DFT results

An O atom (bonded to 1 Ga and 2 Zn at 1.81 to 1.95 Å) (the lower in coupling of 2 such) in a-Ga-Zn-O (cation ratio Ga:Zn = 1:2) (defect-free, melt-quenched sample 1) was studied in HSE06 on r2SCAN geometries (remark: such values missed their lab check; a learned potential made the glass; the sign means little, as η is near 1), where its oxygen-17 quadrupolar coupling C_Q equals 4.28 MHz.

Within r2SCAN+rVV10//PBE0-D3(BJ), the gas-phase reaction cymene → cyclo[C(C(CH2)(CH3))CHCHC(CH3)CHCH] + H2 (cymene: p-cymene) (remark: not checked against measurements) is found to have a ΔH_r(T = 298 K) of 115.1 kJ mol⁻¹.

The (V_{O} + Sn_{Ga}) complex in Ga1 In1 O4 Zn1 (#10) (ordered cation arrangement, at the O site with 1 Ga and 3 In nearest neighbours, mean distance 2.15 Å, net magnetization 0 μB in charge state +3 and 1 μB in charge state +2, metastable structure in charge state +2) was studied in HISS (remark: one charge is never the lowest (negative U); the pair isn't bound at some charges; such values missed their lab check), where its optical ionization energy (vertical) for electron detrapping from charge +2 equals 3.44 eV and its vertical emission energy for radiative hole capture at charge state +2 equals 0.61 eV.

the gas-phase reaction Cu(Me-amd)2 + H2O → Cu(OH)(Me-amd) + HMe-amd (Me-amd: N,N'-dimethylacetamidinato) was studied in PBE0-D3(BJ) (remark: not checked against measurements; the saddle lies below the separated products; the reactants first form a complex; the barrier from the reactants' complex may be much higher), where its ΔH‡ (298 K), one step, relative to separated reactants equals -5.8 kJ mol⁻¹ and its Eyring activation entropy of one step at 298 K and 1 bar, with separated reactants as reference equals -162 J/(mol K).

the gas-phase reaction Rh(C5Me5)(CO)2 → Rh(C5Me5)(CO) + CO was studied in a collision-limit estimate on CCSD(T)//PBE0-D3(BJ) (remark: not checked against measurements; a ground state's spin is unsure), where its log10 of the upper-bound first-order rate constant (s⁻¹) in the high-pressure limit at 200 °C equals -6.2, its log10 of the upper-bound first-order rate constant (s⁻¹) in the high-pressure limit at 300 °C equals -1.9 and its log10 of the upper-bound first-order rate constant (s⁻¹) in the high-pressure limit at 400 °C equals 1.0.

a vacuum-separated Hf0.5Zr0.5O2 (111) slab containing 8 cation planes and constructed from the non-centrosymmetric orthorhombic structure (space group Pca2_1) (c as the polar axis, Hf layers alternating with Zr layers, 45 Å² surface cell with 1 H⁺ bound to the negative side and 1 OH⁻ to the positive side) was studied in r2SCAN on r2SCAN+rVV10 geometries (remark: not checked against measurements; sensitive to the arrangement of H), where its vacuum level step across the film (positive-polarization side minus negative-polarization side) equals 0.80 eV.

the dissociative attachment of a free electron to RuOF4 (gas phase, products RuF4⁻ and O) was studied in r2SCAN-D4//ωB97X-D3(BJ) (remark: not checked against measurements), where its thermodynamic threshold (T = 0 K) equals -0.23 eV.

Mn:ZrO2 in the antipolar Pbca phase, 9.38 cation% Mn, with compensating V_O on 4.69% of O sites (fully relaxed Zr29Mn3O61 supercell, one special quasi-random structure) was studied in r2SCAN+rVV10, where its Mn effective coordination number equals 5.3, its average bond distance of Mn to its bonded neighbors equals 2.154 Å, its Zr effective coordination number equals 6.6, its average bond distance of Zr to its bonded neighbors equals 2.140 Å, its O effective coordination number equals 3.4 and its average bond distance of O to its bonded neighbors equals 2.141 Å.